PtTl2F6 [P-3m1, no. 164] / PBEsol / volume 16.1 Å^3/atom
ZnLuAlTe4 [I-4, no. 82] / PBEsol / ΔEf -0.55 eV/atom